Simulation summary

r²SCAN predicts that the (001) facet of monoclinic NaGaCr$_2$O$_8$ in C2/m (terminated by a half layer of Na over O) has a mean of the two principal surface stresses (tension positive) of -0.2 N/m.